Computed values

Zn$_3$In (I4/mmm) / MACE-MPA-0 (machine-learned potential) / volume 18.1 A^3/atom